Computed values

Within r²SCAN on r²SCAN+rVV10 geometries, a surface Ta atom (bonded to 3 N, and to F and Mo of the adsorbate; 0.1 Å above the adsorbate-free surface's top heavy atom) beside reacted MoF6 (split into F4Mo (on Ta) and 2 × F (on Ta)) on bare θ-TaN(0001), ending in Ta (adsorbate coverage of 1.12 per nm²) (remark: the surface is metastable, as it has a lower form; other products may be lower) is found to have a Bader charge on Ta in the ground state of 1.05 e and a Bader charge on Ta in the core-hole state, including the charge of the hole of 0.43 e.

Ta migration by the interstitial mechanism in IrO2 (space group P42/mnm) was studied in DFT-r2SCAN (remark: a structure wasn't relaxed in its final electronic state), where its q_Bader(Ta) at the transition state equals 2.44 e, its transition-state tantalum magnetic moment equals 0 Bohr magnetons, its defect relaxation volume in the saddle-point configuration equals 18.0 Å³, its nearest tantalum-oxygen distance at the transition state equals 1.98 Å and its nearest tantalum-iridium distance at the transition state equals 2.54 Å.

Within r²SCAN on r²SCAN+rVV10 geometries, a surface Ta atom (bonded to 10 Ta, and to Cl and W of the adsorbate; 0.2 Å above the adsorbate-free surface's top heavy atom) beside reacted WCl5 (split into ClW (on Ta) and 4 × Cl (on Ta)) on bare Ta(110) slab (adsorbate coverage of 0.81 per nm²) (remark: other products may be lower) is found to have a Bader charge on Ta in the ground state of 0.37 e and a Bader charge on Ta in the core-hole state, including the charge of the hole of -0.40 e.

Within DFT-r2SCAN, a Ta_Nb center in NbSi2 (space group P6222, hexagonal) is found to have a partial charge on tantalum from Bader analysis of 0.94 e, a local magnetic moment on Ta of 0 Bohr magnetons, a V_rel of -0.5 Å³, a d_min(Ta-Si) of 2.61 Å and a d_min(Ta-Nb) of 3.24 Å.

one Ta atom on free-standing pristine monolayer 1H-MoS2, at 4% biaxial tension (where it lands) was studied in r²SCAN+rVV10, where its Bader partial charge of tantalum equals 1.36 e, its Hirshfeld moment on Ta equals 0.83 Bohr magnetons, its net spin moment equals 1 Bohr magnetons, its shortest Ta–S interatomic distance equals 2.24 Å and its shortest Ta–Mo interatomic distance equals 3.13 Å.

Within r²SCAN on r²SCAN+rVV10 geometries, a Ta atom (in F4Ta; bonded to 4 F, and to 2 Si of the surface) of reacted TaF5 (split into F4Ta (on Si and Ti) and F (on Ti)) on bare C54-TiSi2(001) (coverage 0.64 per nm²) (remark: the thin slab distorts; the surface is metastable, as it has a lower form; other products may be lower) is found to have a Bader charge on Ta in the ground state of 2.14 e, a Bader charge on Ta in the core-hole state, including the charge of the hole of 1.65 e and a Bader electron gain ΔN of the adsorbate in response to core ionization (overestimates the transferred charge) of 1.32.

A Ta atom (bonded to 5 N at 2.06 to 2.32 Å and 1 F at 2.21 Å; bonded to the added F; in the electrode's outer plane) at F on O's site (2.1 Å into the amorphous Al2O3 from the electrode's outer plane) in a stack of TaN(001)/a-Al2O3/TaN(001) (+4.8 O/nm²) was studied in DFT-r2SCAN (remark: one small model of the interface; the stack has a lower, rebuilt form), where its Bader charge on Ta in the ground state equals 2.20 e.

Within DFT-r2SCAN, tantalum on a tungsten site at a coherent twin boundary (CTB) on (112) in W (space group Im-3m, cubic) is found to have a net atomic charge of Ta from Bader analysis, site nearest the fault plane of 0.83 e, a d_min(Ta–X) at the site nearest the fault plane, X = any neighboring atom of 2.767 Å, a Q_Bader(Ta), far from the fault of 0.82 e, a nearest-neighbor distance of Ta far from the fault of 2.762 Å and a ΔV_rel at a site remote from the fault plane of 1.7 Å³.

Within DFT-r2SCAN, Ta migration by the vacancy mechanism in TiSi (space group Pnma) (on Ti's site, paired with a vacancy of Ti, axes b < c < a) is found to have a q_Bader(Ta) at the transition state of 0.71 e, a transition-state tantalum magnetic moment of 0.38 Bohr magnetons, a defect relaxation volume in the saddle-point configuration of 4.8 Å³, a nearest tantalum-silicon distance at the transition state of 2.38 Å and a nearest tantalum-titanium distance at the transition state of 2.91 Å.

Within DFT-r2SCAN, a Ta_W center in W2C (space group P-31m, trigonal) is found to have a partial charge on tantalum from Bader analysis of 1.41 e, a local magnetic moment on Ta of 0 Bohr magnetons, a V_rel of 1.7 Å³ and a d_min(Ta-C) of 2.14 Å.

Within r²SCAN on r²SCAN+rVV10 geometries, a Ta atom (in C6H18N3Ta; bonded to 3 N, and to 2 O of the surface) of the adsorbed product of the step O-H* + O-Ta(NMe2)4* → (O)2Ta(NMe2)3* + HNMe2 (earlier: Ta(NMe2)5 binds at O-H and loses NMe2 as HNMe2) on amorphous SiO2 with 4.1 OH groups/nm² (adsorbate coverage of 0.69 per nm²) (remark: one small patch, and a learned potential made the glass; the surface is metastable, as it has a lower form; the product may have lower forms) is found to have a Bader charge on Ta in the ground state of 2.64 e, a Bader charge on Ta in the core-hole state, including the charge of the hole of 2.40 e and a Bader electron gain ΔN of the adsorbate in response to core ionization (overestimates the transferred charge) of 0.27.